According to GGA-PBE, cubic K2SiF6 (Fm-3m) (+3% biaxial strain in the (001) plane, other dimensions held) has a minimum optical phonon frequency ω_min at the Γ point (imaginary modes negative) of -37.60 cm⁻¹, a mean clamped-ion dielectric constant of 1.808, a long-wavelength refractive index n∞ averaged over polarisation directions of 1.345 and a ne − no of -0.002. Experimentally, unstrained K2SiF6 (I1_1 type, Fm-3m) has a refractive index of 1.3391 (at 589 nm).

According to MACE-MPA-0 (machine-learned potential), ordered CuIn0.5Ga0.5O2 (C2/m) (under 7.5 GPa pressure) has a minimum optical phonon frequency ω_min at the Γ point (imaginary modes negative) of 83.61 cm⁻¹.

According to PET-MAD-S 1.6 (machine-learned potential), ordered TiSi0.5Ge0.5 (C2/m) ((001) biaxial strain, ε = +2%) has a minimum optical phonon frequency ω_min at the Γ point (imaginary modes negative) of 37.87 cm⁻¹.

At the GGA-PBEsol level, NbWAl6 (P4/mmm) (under 12 GPa pressure) shows a minimum optical phonon frequency ω_min at the Γ point (imaginary modes negative) of 136.8 cm⁻¹.

At the MS2 level, cubic magnesium silicide (keeping the Mg2Ge lattice) shows a minimum optical phonon frequency ω_min at the Γ point (imaginary modes negative) of 254.1 cm⁻¹.

At the MACE-MPA-0 (machine-learned potential) level, Ni3Cu3Sn2 (Pm) shows a minimum optical phonon frequency ω_min at the Γ point (imaginary modes negative) of 93.16 cm⁻¹.

At the PET-OMat-S (machine-learned potential) level, ordered Cd0.5Zn0.5Te (P3m1) shows a minimum optical phonon frequency ω_min at the Γ point (imaginary modes negative) of 34.03 cm⁻¹.

According to PW91, CsCl-type TiRu (uniaxially strained by -2.4% along [110]) has a minimum optical phonon frequency ω_min at the Γ point (imaginary modes negative) of 208.0 cm⁻¹.

At the GGA-PBEsol level, MoCSi (I4mm) ((001) biaxial strain, ε = +1.6%) shows a minimum optical phonon frequency ω_min at the Γ point (imaginary modes negative) of 149.4 cm⁻¹.

According to SevenNet-l3i5 (machine-learned potential), CaPbHf2O6 (Pmm2) has a minimum optical phonon frequency ω_min at the Γ point (imaginary modes negative) of 33.31 cm⁻¹.

According to GGA-PBEsol, ordered GaP0.5As0.5 (P3m1) ((10-10) biaxial strain, ε = -1%) has a minimum optical phonon frequency ω_min at the Γ point (imaginary modes negative) of 59.26 cm⁻¹.

At the PET-OMAD-S (machine-learned potential) level, ZrTi2W3N6 (P3m1) shows a minimum optical phonon frequency ω_min at the Γ point (imaginary modes negative) of 74.54 cm⁻¹.

At the GFN1-xTB (tight binding) level, ordered Ge0.75Si0.25 (C2/m) (uniaxially strained by +1% along [001]) shows a minimum optical phonon frequency ω_min at the Γ point (imaginary modes negative) of 54.27 cm⁻¹.

At the GGA-PBEsol level, Ga2AlP3 (I-4m2) ((001) in-plane biaxial strain of +1.5%, no out-of-plane cell relaxation) shows a minimum optical phonon frequency ω_min at the Γ point (imaginary modes negative) of 99.23 cm⁻¹.

According to SevenNet-0 (machine-learned potential), Mg3Na2P2S (P4/mmm) ((001) biaxial strain, ε = -0.8%) has a minimum optical phonon frequency ω_min at the Γ point (imaginary modes negative) of 42.10 cm⁻¹.

According to PET-OMat-S (machine-learned potential), A15 V3Au (Pm-3n) has a minimum optical phonon frequency ω_min at the Γ point (imaginary modes negative) of 75.87 cm⁻¹.

According to GGA-PBE, aluminum arsenate (AlAsO4) (I-4) has a minimum optical phonon frequency ω_min at the Γ point (imaginary modes negative) of 133.5 cm⁻¹, a mean clamped-ion dielectric constant of 2.416, a long-wavelength refractive index n∞ averaged over polarisation directions of 1.554 and a ne − no of 0.013. Measurements on AlAsO4 (trigonal, P3121) find a refractive index of 1.596 (at 589.6 nm).

At the GGA-PBE level, ordered Si0.5Ge0.5 (P63mc) ((0001) biaxial strain, ε = -4.5%) shows a minimum optical phonon frequency ω_min at the Γ point (imaginary modes negative) of 50.12 cm⁻¹.

According to MACE-MPA-0 (machine-learned potential), ScNiSb (F-43m) (keeping the HoNiSb lattice) has a minimum optical phonon frequency ω_min at the Γ point (imaginary modes negative) of 158.0 cm⁻¹.

At the r²SCAN level, AgCoAl (I4mm) (+4.5% biaxial strain in the (001) plane) shows a minimum optical phonon frequency ω_min at the Γ point (imaginary modes negative) of 132.6 cm⁻¹.

At the SCC-DFTB (tight binding) level, silicon (Si) (Ia-3) ((001) biaxial strain, ε = -1%) shows a minimum optical phonon frequency ω_min at the Γ point (imaginary modes negative) of 168.4 cm⁻¹.

At the SevenNet-0 (machine-learned potential) level, CaOsO2Se (P4/mmm) shows a minimum optical phonon frequency ω_min at the Γ point (imaginary modes negative) of -193.8 cm⁻¹.

At the MACE-MPA-0 (machine-learned potential) level, L12 Ni3Ge (Pm-3m) (keeping the Ni3Si lattice) shows a minimum optical phonon frequency ω_min at the Γ point (imaginary modes negative) of 185.4 cm⁻¹.

According to MACE-MPA-0+D3(BJ) (machine-learned potential), CaSO4 (F-43m) (-0.5% uniaxial strain along [001]) has a minimum optical phonon frequency ω_min at the Γ point (imaginary modes negative) of -67.40 cm⁻¹.